Simulation summary

* YCuZn (P31m, trigonal), Al(Zn) center, 1 of 9 replaced: HISS density of electronic states g(E) within roughly 0.4 eV on either side of the Fermi level 0.538 states/eV per atom
* Cu3Au-type PdCu3, Ag(Pd) center, 1 of 8 replaced: HSE06 density of electronic states g(E) within roughly 0.4 eV on either side of the Fermi level 0.214 states/eV per atom
* Ti3TaCo8 (P-4m2), Zr substituting for Ti (next to 12 Co, 2 Ta and 2 Ti), 1 in 6: GGA-PBEsol density of electronic states g(E) within roughly 0.4 eV on either side of the Fermi level 1.380 states/eV per atom, DOS spin polarization near EF -4.19 %, largest atomic spin magnetic moment 0.136 μ_B
* calcium digermanide (CaGe2) (P-3m1, trigonal): vdW-DF3-opt1 density of electronic states g(E) within roughly 0.4 eV on either side of the Fermi level 0.222 states/eV per atom
* CoPdAs6 (C2/m, monoclinic), neutral V(Pd) center, simulation box of 32 atoms: AM05 density of electronic states g(E) within roughly 0.4 eV on either side of the Fermi level 0.347 states/eV per atom
* NbRuNiAl (I-4m2, tetragonal), neutral V(Al) center, simulation box of 32 atoms: GGA-PBEsol density of electronic states g(E) within roughly 0.4 eV on either side of the Fermi level 0.641 states/eV per atom
* V3FeGaSe8 (R3m, rhombohedral), neutral Fe(V) center, simulation box of 26 atoms: r²SCAN+rVV10 (remark: doubtful: the cells may differ in a second way, such as a distortion that only some of them made, so their differences needn't come from the stated change) density of electronic states g(E) within roughly 0.4 eV on either side of the Fermi level 0.404 states/eV per atom, DOS spin polarization near EF 47.60 %, total spin magnetic moment of the cell 16.99 μ_B, largest atomic spin magnetic moment 3.201 μ_B
* Mg3RuZn8 (P3m1, trigonal): vdW-DF-cx density of electronic states g(E) within roughly 0.4 eV on either side of the Fermi level 0.247 states/eV per atom
* dizirconium silicide (Zr2Si) (I4/mcm, tetragonal), Sb(Si) center, 1 of 8 replaced: LDA density of electronic states g(E) within roughly 0.4 eV on either side of the Fermi level 0.587 states/eV per atom
* Ti4WAl2C3 (R3m, rhombohedral), neutral V(Ti) center (site 3 of 4), simulation box of 40 atoms: r²SCAN density of electronic states g(E) within roughly 0.4 eV on either side of the Fermi level 0.453 states/eV per atom
* ZrMn6Ge6 (P6/mmm), Ga substituting for Ge (site 2 of 3), 16.7% Ga: HSEsol (remark: doubtful: the cell isn't fully relaxed) density of electronic states g(E) within roughly 0.4 eV on either side of the Fermi level 0.398 states/eV per atom, DOS spin polarization near EF -16.95 %, total spin magnetic moment of the cell 20.89 μ_B, largest atomic spin magnetic moment 3.702 μ_B
* AgS2 (Fmmm, orthorhombic), Hg(Ag) center, 1 of 10 replaced: HSE06+D3(BJ) density of electronic states g(E) within roughly 0.4 eV on either side of the Fermi level 0.139 states/eV per atom
* GeSi6C (R3m, rhombohedral), Ga(Ge) center, 1 of 4 replaced: HISS density of electronic states g(E) within roughly 0.4 eV on either side of the Fermi level 0.099 states/eV per atom
* SrYIr4 (F-43m, cubic), La(Sr) center, 1 of 4 replaced: optPBE-vdW density of electronic states g(E) within roughly 0.4 eV on either side of the Fermi level 0.795 states/eV per atom
* Au4AlP10 (R3m), neutral Au vacancy (4-fold site), 30-atom cell: GGA-PBEsol density of electronic states g(E) within roughly 0.4 eV on either side of the Fermi level 0.271 states/eV per atom
* PtPdCuSn (I-4m2, tetragonal): r²SCAN density of electronic states g(E) within roughly 0.4 eV on either side of the Fermi level 0.371 states/eV per atom